First-principles data

Within optB88-vdW//r²SCAN+rVV10, the reaction O-H* + MoO2Cl2 → O-MoO2Cl* + HCl at a full inhibitor layer of CF3COOH (bound by CF3COOH + OH* → C2O2F3* + H2O; 3.4 per nm²), less one molecule per cell, on a-SiO2 with a surface OH coverage of 4.1 per nm² (slab cell with a surface area of 1.45 nm²) (remark: not checked against measurements; one patch of a glass that a learned potential made; the slab has a lower form) is found to have a saddle-point energy relative to the isolated reactants of 0.30 eV, a barrier height measured from the adsorbed state of 1.09 eV, a final-state energy with products adsorbed, relative to reactants at infinite separation of -0.28 eV and a net reaction energy with reactants and products at infinite separation of 0.11 eV. Within r²SCAN+rVV10, the reaction Mo(NtBu)2(NMe2)2 → Mo(NtBu)2(NMe2)* + NMe2* (Mo(NtBu)2(NMe2)2 = bis(tert-butylimido)bis(dimethylamido)molybdenum) at a full inhibitor layer of butylphosphonic acid (bound by BuPO3H2 → PC4H10O3* + ½ H2; 5.6 per nm²), less one molecule per cell, on bare TiN(100) (1.78 nm² cell) (remark: not checked against measurements; from a constrained structure, not a true saddle) is found to have a saddle-point energy relative to the isolated reactants of 6.08 eV, a barrier height measured from the adsorbed state of 6.79 eV and a ΔE‡ shift of the TS level by the inhibitor (inhibited − uninhibited, best site on each) of 9.10 eV.